Computed values

At the r²SCAN+rVV10 level, CsNaRbSb (space group #164) shows a formation energy of -0.56 eV/atom.
At the r2SCAN meta-GGA level, Ba$_2$CuGa$_6$Ir (space group #166) shows a formation energy of -0.45 eV/atom.